1. NbAl₂ (space group I4/mmm), pressurized to 3 GPa: PET-OMAD-S (machine-learned potential) wavenumber of the lowest-lying optical phonon at the Brillouin zone centre (negative if imaginary) 250.3 cm^-1
2. GaVTe₄ (space group P2/m), [001] axis strained uniaxially by -1.5%: HSE06 largest atomic spin magnetic moment 1.885 μ_B
3. CdZnW₂O₈ (space group P2), (010) in-plane biaxial strain of -1.5%: PET-OMat-S (machine-learned potential) strain energy per atom 3.702 meV atom⁻¹, direction-averaged in-plane stress σip (positive for tension) -3.179 GPa
4. CuPt (space group P4/mmm), pressurized to 1.5 GPa: LDA (remark: doubtful) average DOS within approximately ±0.2 eV of the Fermi level 0.928 states/eV per atom